r²SCAN predicts that cubic BaF$_2$ in Fm-3m (C1 fluorite lattice, fully relaxed shear along [11-2] on the (111) plane) (remark: past the first instability in r2SCAN) has an interatomic distance of the F-F neighbours stretched most by the load at 28% strain in shear of 3.351 Å, an interatomic distance of the F-F neighbours stretched most by the load at 31.5% strain in shear of 3.373 Å and an interatomic distance of the F-F neighbours stretched most by the load at 35% strain in shear of 3.437 Å.